* aluminum gallium sulfide Al$_{3}$GaS$_{6}$ (#8): vdW-DF2 formation energy per atom -1.2 eV/atom
* LaRu2In2B (P4/mmm): r2SCAN density of states within about 0.4 eV of the Fermi energy 0.404 states/eV per atom
* hafnium tantalum carbide Hf$_{2}$Ta$_{2}$C$_{3}$ (#12), (001) slab, 5.3 Å film: PBEsol density of states within about 0.2 eV of the Fermi energy 0.670 states/eV per atom
* Y3AuAl3Ge2 (P-62m), (10-10) surface, 12.1 Å film: HSE06 work function Φ 2.8 eV
* intermetallic Sc$_{5}$Ru$_{4}$In (#123): N12 density of states within about 0.2 eV of the Fermi energy 0.655 states/eV per atom
* Ba4Sr4Ca5 (P-1), neutral Ca-on-Ba antisite, 26-atom cell: r2SCAN mean outward displacement of first-shell atoms from the defect site -0.081 Å, largest displacement of a host atom 0.123 Å
* intermetallic Ba$_{2}$Mg$_{3}$In$_{4}$Al (#21), $\mathrm{Zn_{Mg}}$ defect (4-fold site), 1 in 9: PBEsol density of states within about 0.4 eV of the Fermi energy 0.442 states/eV per atom
* HfTi2Al2 (P4/mbm): r²SCAN+SOC (remark: doubtful: it includes the strain energy of another functional's geometry) formation energy per atom -0.4 eV/atom
* NbPtS4 (P-3m1), Cl substituting for S (next to 3 Nb), 1 in 16: r²SCAN+D3(BJ) energy of substitution -0.7 eV
* Sc2InSe (P63/mmc): PET-OMAD-S (machine-learned potential) wavenumber of the lowest-lying optical phonon at the Brillouin zone centre (negative if imaginary) 62.56 1/cm
* ZrGaAl2 (P4/mmm), Sc substituting for Zr, 1 in 8: HSE06 density of states within about 0.4 eV of the Fermi energy 0.338 states/eV per atom
* intermetallic VW$_{3}$(110) surface (#225), 8.8 Å film: WC calculated energy band gap 0.0 eV